First-principles data

According to optB88-vdW//rev-vdW-DF2, the reaction Al(CH3CH(CH2)CH3)(Me-amd)* → Al(Me-amd)* + CH3CH(CH2)CH3* on Al/Cu-terminated θ-CuAl2(101) (Me-amd: N,N'-dimethylacetamidinate) (remark: the same calculation in rev-vdW-DF2 missed its lab check) has an activation barrier from the adsorbed reactant of 0.69 eV.
At the r2SCAN+rVV10//rev-vdW-DF2 level, the reaction CoCp(CO)2* → CoCp(CO)* + CO* on Si-terminated CoSi2(111) precovered with 2.7 N(CH3)2 per nm² (periodic surface cell of 1.49 square nanometres) (remark: the same calculation in rev-vdW-DF2 missed its lab check on clean surfaces' barriers) shows an activation barrier from the adsorbed reactant of 0.33 eV, an energy of the transition state relative to the gas-phase reactant of -1.13 eV and an energy of the transition state less that on the clean surface, both relative to the gas of -0.47 eV.
According to RPBE//rev-vdW-DF2, the decomposition of surface-bound MoO2Cl2 to surface-bound MoO2Cl and Cl on Mo(321) with 16.2 coadsorbed B atoms per nm² (periodic surface cell of 1.11 square nanometres) (remark: it may split as it lands; the barrier may be far too high, as the path may not begin at the reactant's lowest pose; the search may have missed a lower arrangement of the layer) has an activation barrier from the adsorbed reactant of 0.73 eV.
At the optB88-vdW//rev-vdW-DF2 level, CN* → C* + N* on Al/Ru-terminated RuAl(110) (remark: the same calculation in rev-vdW-DF2 missed its lab check; the surface itself rearranges) shows an activation barrier from the adsorbed reactant of 1.47 eV.
At the RPBE//rev-vdW-DF2 level, the elementary step IrF6* → IrF5* + F* on IrAl(110) (Al/Ir termination, CH3CH(CH2)CH3 precoverage 2.9 nm⁻²) (periodic surface cell of 1.02 square nanometres) shows an activation barrier from the adsorbed reactant of 0.16 eV.
At the r2SCAN+rVV10//rev-vdW-DF2 level, RhCl(CO)2(a) → RhCl(CO)(a) + CO(a) on oxygen-precovered rhodium (211) at 7.5 O nm⁻² (periodic surface cell of 1.07 square nanometres) (remark: the same calculation in rev-vdW-DF2 missed its lab check on clean surfaces' barriers; the layer rearranges into a higher form than its reference, and a lower one may exist; the barrier may be too high, as the path starts above the reactants' lowest state; the slab's lower magnetic state isn't used) shows an activation barrier from the adsorbed reactant of 0.41 eV.
At the RPBE//rev-vdW-DF2 level, the surface reaction Al(CH3)3Cl_ads → Al(CH3)2Cl_ads + CH3_ads on NiAl(100), Al termination (remark: a bond is so stretched that an adsorbate may be little more than its pieces) shows an activation barrier from the adsorbed reactant of 0.15 eV.
According to rev-vdW-DF2, the reaction Ru(cymene)(tmm)* → Ru(CH2C(CH)CH2)(cymene)* + H* on Ru(0001) precovered with 10.1 H per nm² (1.59 nm² cell, cymene: p-cymene, tmm: trimethylenemethane) (remark: this method missed its lab check on clean surfaces' barriers; the search may have missed a lower arrangement of the layer) has an activation barrier from the adsorbed reactant of 0.31 eV.